First-principles data

Within r²SCAN, Ti5Ru6Al (#71) is found to have a small-sphere absorption in water over the 400–700 nm range of 6.5 μm²/μm³ and a small-sphere absorption in water over the 700–1350 nm range of 1.8 μm²/μm³. Mg8Au2Sn (#8) was studied in r²SCAN, where its small-sphere absorption in water over the 400–700 nm range equals 11 μm²/μm³ and its small-sphere absorption in water over the 700–1350 nm range equals 3.6 μm²/μm³. Cu2SiSe3 (#44) was studied in r²SCAN, where its small-sphere absorption in water over the 400–700 nm range equals 5.7 μm²/μm³ and its small-sphere absorption in water over the 700–1350 nm range equals 3.3 μm²/μm³. Ba2CaIn2Bi4 (C2/m) was studied in r²SCAN+rVV10, where its small-sphere absorption in water over the 400–700 nm range equals 11 μm²/μm³ and its small-sphere absorption in water over the 700–1350 nm range equals 6.0 μm²/μm³. YCu (#63) was studied in r²SCAN, where its small-sphere absorption in water over the 400–700 nm range equals 28 μm²/μm³ and its small-sphere absorption in water over the 700–1350 nm range equals 5.7 μm²/μm³. Ca2Au4Zn3Ge (#115) was studied in r²SCAN, where its small-sphere absorption in water over the 400–700 nm range equals 21 μm²/μm³ and its small-sphere absorption in water over the 700–1350 nm range equals 3.1 μm²/μm³. BaIr4Ga6 (#187) was studied in r²SCAN, where its small-sphere absorption in water over the 400–700 nm range equals 17 μm²/μm³ and its small-sphere absorption in water over the 700–1350 nm range equals 4.0 μm²/μm³. Ti3O (#163) was studied in r²SCAN, where its small-sphere absorption in water over the 400–700 nm range equals 13 μm²/μm³ and its small-sphere absorption in water over the 700–1350 nm range equals 3.9 μm²/μm³. La8SbAs3Te4 (R-3m) was studied in r²SCAN+rVV10, where its small-sphere absorption in water over the 400–700 nm range equals 8.3 μm²/μm³ and its small-sphere absorption in water over the 700–1350 nm range equals 16 μm²/μm³. Within r²SCAN, WNi3Rh (#11) is found to have a small-sphere absorption in water over the 400–700 nm range of 7.8 μm²/μm³ and a small-sphere absorption in water over the 700–1350 nm range of 3.1 μm²/μm³. CaAu10Zn2 (#69) was studied in r²SCAN, where its small-sphere absorption in water over the 400–700 nm range equals 26 μm²/μm³ and its small-sphere absorption in water over the 700–1350 nm range equals 2.8 μm²/μm³. La2NiSn3 (#8) was studied in r²SCAN, where its small-sphere absorption in water over the 400–700 nm range equals 15 μm²/μm³ and its small-sphere absorption in water over the 700–1350 nm range equals 5.0 μm²/μm³. Within r²SCAN, Y3Ru2Pd (#123) is found to have a small-sphere absorption in water over the 400–700 nm range of 20 μm²/μm³ and a small-sphere absorption in water over the 700–1350 nm range of 5.8 μm²/μm³. ZnIn2Sn (#123) was studied in r²SCAN, where its small-sphere absorption in water over the 400–700 nm range equals 3.0 μm²/μm³ and its small-sphere absorption in water over the 700–1350 nm range equals 0.79 μm²/μm³. Within r²SCAN, ScNiSi3 (#65) is found to have a small-sphere absorption in water over the 400–700 nm range of 12 μm²/μm³ and a small-sphere absorption in water over the 700–1350 nm range of 5.0 μm²/μm³. Within r²SCAN, Zr2CdIn (#65) is found to have a small-sphere absorption in water over the 400–700 nm range of 16 μm²/μm³ and a small-sphere absorption in water over the 700–1350 nm range of 7.6 μm²/μm³.